intermediate in the aqueous oxidation of the Ge-Ge bond of GeH2(OH)-GeH3 (a cluster model of germanium) by ClO⁻, 3 further explicit waters, etchant at 1 mol/L, multistep oxidation; at this point: adduct by ωB97M-V/SMD//B3LYP-D4 => Wiberg bond index of the Ge–Ge bond to the leaving group 0.94, central Ge atomic charge (IAO) 0.68 e, IAO-derived partial atomic charge on the Ge being displaced 0.22 e
transition state in the aqueous cleavage of the Ge-Ge bond of GeH2(GeH3)-GeH3 (a cluster model of germanium) by HF, 2 further explicit waters, etchant at 1 mol/L, direct path with no adduct; at this point: Ge-F forms, Ge-Ge breaks and 3 H transfers by ωB97M-V/SMD//B3LYP-D4 => Wiberg bond index of the Ge–Ge bond to the leaving group 0.41, central Ge atomic charge (IAO) 0.58 e, IAO-derived partial atomic charge on the Ge being displaced -0.23 e, Wiberg bond index of the forming Ge–F bond 0.41
the transition state in the aqueous oxidation of the Ge-Ge bond of GeH3-GeH3 (a cluster model of germanium) by peracetic acid, 3 further explicit waters, etchant at 1 mol/L, one-step oxidation; at this point: 2 Ge-O bonds form, Ge-Ge breaks, O-O breaks and H transfer by ωB97M-V/SMD//B3LYP-D4 (remark: probably too high, as this functional overestimates saddles with a long O-O bond) => Wiberg bond index of the Ge–Ge bond to the leaving group 0.70, central Ge atomic charge (IAO) 0.37 e, IAO-derived partial atomic charge on the Ge being displaced 0.36 e, Wiberg bond index of the forming Ge–O bond 0.23
first intermediate in the aqueous cleavage of the Ge-Ge bond of Ge(OH)F2-GeH3 (a cluster model of germanium) by OH⁻, 3 further explicit waters, etchant at 1 mol/L, associative path; at this point: adduct by ωB97M-V/SMD//B3LYP-D4 => Wiberg bond index of the Ge–Ge bond to the leaving group 0.90, central Ge atomic charge (IAO) 1.40 e, IAO-derived partial atomic charge on the Ge being displaced 0.25 e
second transition state in the aqueous oxidation of the Ge-Ge bond of Ge(GeH3)2(OH)-GeH3 (a cluster model of germanium) by H2O2 with NH3, 3 further explicit waters, etchant at 1 mol/L, its parts already together, multistep oxidation; at this point: Ge-O forms, Ge-Ge breaks, O-O breaks and H transfer by ωB97M-V/SMD//B3LYP-D4 => Wiberg bond index of the Ge–Ge bond to the leaving group 0.65, central Ge atomic charge (IAO) 0.66 e, IAO-derived partial atomic charge on the Ge being displaced 0.15 e
the second transition state in the aqueous cleavage of the Ge-Ge bond of Ge(OH)F2-GeH3 (a cluster model of germanium) by HF, 3 further explicit waters, etchant at 1 mol/L, associative path; at this point: Ge-Ge breaks and H transfer by ωB97M-V/SMD//B3LYP-D4 => Wiberg bond index of the Ge–Ge bond to the leaving group 0.37, central Ge atomic charge (IAO) 1.63 e, IAO-derived partial atomic charge on the Ge being displaced 0.50 e